First-principles data

Formula & System & Functional & max. atomic displacement (sheet) [Å] & Total magnetization [μB] \\
\hline
one N$_{2}$ molecule on a free-standing h-BN monolayer with a pore of four hexagons fused like pyrene (16 atoms removed), each of the 10 pore-edge atoms saturated by one H & physisorbed configuration on the upper face of the relaxed defect, whose top and bottom faces differ & r²SCAN+rVV10 & 0.42 & 0.00 \\